| Crystal | Space group | Method | Remark | Formation energy [eV per atom] |
|---|---|---|---|---|
| AgAl8CoNi6 | Cmmm | optB88-vdW | doubtful: it includes the strain energy of another functional's geometry | -0.5 |
| ErHO | F-43m | MACE-MPA-0 (machine-learned potential) | - | -2.4 |
| AsGaInP | Ima2 | PBEsol | - | -0.2 |
| BrI11Pb4Zn2 | Pm | rVV10 | - | -0.9 |